{"compound": "(101)-oriented α-cristobalite SiO2 with 4.9 single surface silanol groups per square nanometer", "system": "etch step (*CH2)2(*O)SiF + HCl(g) → (*CH2)2SiClF + *OH (HCl breaking the Si-O back bond; CH2 in place of two of the site's O neighbours), periodic slab with a lateral area of 1.63 nm²", "method": "r²SCAN+rVV10", "remark": "the saddle covers only a later part of the step; the saddle covers only part of the step; charges from the smooth valence density", "total Bader charge of the gas-derived atoms at the transition state [e]": -0.02}